[MACE-MPA-0 (machine-learned potential)] trigonal CdZn5S5Se (P3m1, #156), +2% biaxial strain in the (11-20) plane: V/N = 22 Å³/atom
[GGA-PBEsol] orthorhombic TaW2Nb (Pmmm, #47): wavenumber of the lowest-lying optical phonon at the Brillouin zone centre (negative if imaginary) = 143.4 cm⁻¹
[GGA-PBEsol] P3Se2S (P-3m1) (remark: doubtful): D(E) averaged from about 0.2 eV below to about 0.2 eV above E_F = 0.510 states/eV per atom
[LDA] trigonal ScAlBN3 (P-3m1, #164): D(E) averaged from about 0.4 eV below to about 0.4 eV above E_F = 0.399 states/eV per atom
[PET-OMat-S (machine-learned potential)] orthorhombic Zn3WN4 (Pmn21, #31), -3.6% biaxial strain in the (100) plane, other dimensions held: E_strain = 34.26 meV per atom, half-trace of the in-plane stress tensor (compression negative) = -13.00 GPa
[PET-MAD-S 1.6 (machine-learned potential)] orthorhombic WTiO4 (Pmn21, #31): bulk modulus K = 231 GPa
[GGA-PBEsol] rhombohedral ZnPbSTe (R3m, #160): formation energy per atom = -0.3 eV atom⁻¹
[PET-MAD-S 1.6 (machine-learned potential)] orthorhombic InAlPSb (Pmm2, #25), on the lattice of InGaPSb: bulk modulus K = 59 GPa